Simulation summary

SevenNet-0 (machine-learned potential) predicts that BaHgF$_4$ in P4/mmm (remark: without LO-TO splitting) has a highest-frequency Γ mode without LO–TO splitting of 346 cm⁻¹.
GGA-PBEsol predicts that LaCuSnS$_3$ in Ama2 (remark: without LO-TO splitting) has a highest-frequency Γ mode without LO–TO splitting of 289 cm⁻¹.